Calculations on a W atom (bonded to 1 O at 2.06 Å and 10 W at 2.69 to 3.25 Å; bonded to the added O; 4.4 Å into the electrode from the electrode's other outer plane) at interstitial O (3.3 Å into the electrode from the electrode's outer plane) in a stack of amorphous Al2O3 between W(110) electrodes with 6.2 more O per nm² with r2SCAN ΔSCF (remark: atoms' shifts narrowly missed their lab check; one small model of the interface; the stack has a lower, rebuilt form) yield a W 4f binding energy shift with respect to the same atom without the defect of 0.22 eV.